Formula	Space group	Case	Method	Electron effective mass [m_e]
HfZrGe2O8	Pm	-	PBE	0.85
1T-Se2Sn	P-3m1, trigonal	free-standing 2D crystal, 1-layer slab	PBE+D3(BJ)	0.33
O8Si3Ti	C222, orthorhombic	-	PW91	3.21
In3GaTe4	Pm	sheet, 2 layers	r2SCAN+rVV10	0.18